Simulation summary

- carbon disulfide (Cmce), under biaxial strain of -1.6% in the (001) plane: r2SCAN+D3(BJ) median energy of the optical transitions 4.365 eV, energy relative to the unstrained cell 0.107 meV/atom, mean in-plane stress, positive in tension -0.051 GPa